Simulation summary

gaseous WCl3⁻, quintet, anion of: tungsten trichloride; r²SCAN-D4//ωB97X-D3(BJ) (remark: the triplet is spin-contaminated, so the true gap may differ much); electronic energy of the triplet state with respect to the quintet state 0.42 eV
gaseous Fe(CO), name: carbonyliron; r²SCAN-D4//ωB97X-D3(BJ) (remark: the triplet is spin-contaminated, so the true gap may differ much; a ground state's spin is unsure; the neutral has a lower form); electronic energy of the triplet state with respect to the quintet state 0.19 eV
gaseous MoSF⁻, quintet, anion of: fluorosulfidomolybdenum; B2GP-PLYP-D3(BJ)//ωB97X-D3(BJ) (remark: a ground state's spin is unsure); electronic energy of the triplet state with respect to the quintet state 0.02 eV
gaseous MnH(CO)2, name: dicarbonylhydridomanganese; PBE0-D3(BJ)//ωB97X-D3(BJ) (remark: a ground state's spin is unsure); electronic energy of the triplet state with respect to the quintet state 0.36 eV
gaseous CoF2(NH2), name: amidodifluorocobalt; B2GP-PLYP-D3(BJ)//ωB97X-D3(BJ); electronic energy of the triplet state with respect to the quintet state 1.09 eV
gaseous FeO2, name: iron dioxide; B2GP-PLYP-D3(BJ)//ωB97X-D3(BJ) (remark: the triplet is spin-contaminated, so the true gap may differ much; a ground state's spin is unsure); electronic energy of the triplet state with respect to the quintet state 1.38 eV
gaseous NbF, name: niobium monofluoride; r²SCAN-D4//ωB97X-D3(BJ) (remark: the triplet is spin-contaminated, so the true gap may differ much); electronic energy of the triplet state with respect to the quintet state 0.64 eV
gaseous RhS⁺, quintet, cation of: rhodium monosulfide; B2GP-PLYP-D3(BJ)//ωB97X-D3(BJ) (remark: the triplet is spin-contaminated, so the true gap may differ much); electronic energy of the triplet state with respect to the quintet state 0.33 eV
gaseous Mo(CO)(N2), name: carbonyl(dinitrogen)molybdenum; ωB97M-V//ωB97X-D3(BJ) (remark: a ground state's spin is unsure); electronic energy of the triplet state with respect to the quintet state 0.19 eV
gaseous Ru(OH)2, name: dihydroxoruthenium; B2GP-PLYP-D3(BJ)//ωB97X-D3(BJ); electronic energy of the triplet state with respect to the quintet state 0.68 eV
gaseous WBr2, name: tungsten dibromide; PBE0-D3(BJ)//ωB97X-D3(BJ); electronic energy of the triplet state with respect to the quintet state 0.57 eV
gaseous RuF5⁻, quintet, anion of: ruthenium pentafluoride; r²SCAN-D4//ωB97X-D3(BJ) (remark: a ground state's spin is unsure); electronic energy of the triplet state with respect to the quintet state 0.33 eV
gaseous Mo(PMe3)2, name: bis(trimethylphosphine)molybdenum; B2GP-PLYP-D3(BJ)//ωB97X-D3(BJ); electronic energy of the triplet state with respect to the quintet state 0.17 eV
gaseous CoCl2(SMe2)⁺, quintet, cation of: dichloro(dimethyl sulfide)cobalt; PBE0-D3(BJ)//ωB97X-D3(BJ) (remark: the triplet is spin-contaminated, so the true gap may differ much; a ground state's spin is unsure); electronic energy of the triplet state with respect to the quintet state 0.22 eV
gaseous MoCl(OEt), name: chloro(ethoxo)molybdenum; B2GP-PLYP-D3(BJ)//ωB97X-D3(BJ); electronic energy of the triplet state with respect to the quintet state 0.51 eV
gaseous Mo(OAc)3⁻, quintet, anion of: tris(acetato)molybdenum; PBE0-D3(BJ)//ωB97X-D3(BJ); electronic energy of the triplet state with respect to the quintet state 0.65 eV
gaseous RuF⁻, quintet, anion of: ruthenium monofluoride; r²SCAN-D4//ωB97X-D3(BJ) (remark: the triplet is spin-contaminated, so the true gap may differ much); electronic energy of the triplet state with respect to the quintet state 0.47 eV
gaseous Ru(OMe)⁻, quintet, anion of: methoxoruthenium; r²SCAN-D4//ωB97X-D3(BJ) (remark: the triplet is spin-contaminated, so the true gap may differ much; a ground state's spin is unsure); electronic energy of the triplet state with respect to the quintet state 0.23 eV
gaseous Nb(NEt2), name: (diethylamido)niobium; B2GP-PLYP-D3(BJ)//ωB97X-D3(BJ) (remark: the triplet is spin-contaminated, so the true gap may differ much); electronic energy of the triplet state with respect to the quintet state 0.41 eV
gaseous W(NH2)2, name: diamidotungsten; ωB97M-V//ωB97X-D3(BJ) (remark: a ground state's spin is unsure); electronic energy of the triplet state with respect to the quintet state -0.04 eV
gaseous Mo(EtCp)H2⁻, quintet, anion of: (ethylcyclopentadienyl)dihydridomolybdenum; B2GP-PLYP-D3(BJ)//ωB97X-D3(BJ) (remark: a ground state's spin is unsure); electronic energy of the triplet state with respect to the quintet state 0.02 eV
gaseous RuF(NH2), name: amidofluororuthenium; PBE0-D3(BJ)//ωB97X-D3(BJ); electronic energy of the triplet state with respect to the quintet state 0.45 eV
gaseous MoBr2(CO), name: dibromo(carbonyl)molybdenum; PBE0-D3(BJ)//ωB97X-D3(BJ); electronic energy of the triplet state with respect to the quintet state 0.15 eV
gaseous Nb(NMe2), name: (dimethylamido)niobium; PBE0-D3(BJ)//ωB97X-D3(BJ) (remark: the triplet is spin-contaminated, so the true gap may differ much); electronic energy of the triplet state with respect to the quintet state 0.59 eV
gaseous MoF3⁻, quintet, anion of: molybdenum trifluoride; PBE0-D3(BJ)//ωB97X-D3(BJ) (remark: a ground state's spin is unsure); electronic energy of the triplet state with respect to the quintet state 0.22 eV
gaseous Co(NH2)2⁺, quintet, cation of: diamidocobalt; ωB97M-V//ωB97X-D3(BJ) (remark: the triplet is spin-contaminated, so the true gap may differ much); electronic energy of the triplet state with respect to the quintet state 0.18 eV
gaseous FeOBr2, name: dibromooxoiron; B2GP-PLYP-D3(BJ)//ωB97X-D3(BJ) (remark: spin-contaminated); electronic energy of the triplet state with respect to the quintet state 0.11 eV
gaseous Ru(dmae)⁻, quintet, anion of: (2-dimethylaminoethoxo)ruthenium; ωB97M-V//ωB97X-D3(BJ); electronic energy of the triplet state with respect to the quintet state 0.33 eV
gaseous VH2⁻, quintet, anion of: vanadium dihydride; PBE0-D3(BJ)//ωB97X-D3(BJ); electronic energy of the triplet state with respect to the quintet state 0.59 eV
gaseous MnCp(OH)⁺, quintet, cation of: (cyclopentadienyl)(hydroxo)manganese; B2GP-PLYP-D3(BJ)//ωB97X-D3(BJ) (remark: spin-contaminated); electronic energy of the triplet state with respect to the quintet state 0.42 eV
gaseous FeO(OH)2, name: dihydroxooxoiron; PBE0-D3(BJ)//ωB97X-D3(BJ); electronic energy of the triplet state with respect to the quintet state 0.39 eV
gaseous MoCl(OMe), name: chloro(methoxo)molybdenum; PBE0-D3(BJ)//ωB97X-D3(BJ); electronic energy of the triplet state with respect to the quintet state 0.76 eV